Task: estimate the DFT (r2SCAN) result for tetragonal nickel tantalum silicide Ni2TaSi (I4/mmm).
Answer: net spin moment 0.00 μB/atom

Task: estimate the DFT (r2SCAN) result for monoclinic titanium molybdenum telluride Ti2MoTe4 (P21/m) (remark: the magnetic order is undecided).
Answer: net spin moment 0.00 μB/atom

Task: estimate the r²SCAN+U result for orthorhombic lithium cobalt oxide LiCoO2 (Pna21).
Answer: net spin moment 0.00 μB/atom

Q: What does r²SCAN+rVV10 give for trigonal intermetallic WFeBi2 (P-3m1) (remark: the magnetic order is undecided)?
A: The net spin moment is 0.67 μB/atom.

Task: estimate the hybrid DFT (HSE06) result for orthorhombic LiAl3Si2N6 (Pmc21).
Answer: net spin moment 0.00 μB/atom

Task: estimate the DFT (r2SCAN) result for Na15BaIn4O9F11 (Cm).
Answer: net spin moment 0.00 μB/atom

Q: What does DFT (r2SCAN) give for hexagonal intermetallic Ru3Rh (P63/mmc)?
A: The net spin moment is 0.00 μB/atom.

Task: estimate the r²SCAN+rVV10 result for Nb3InBi (R-3m).
Answer: net spin moment 0.00 μB/atom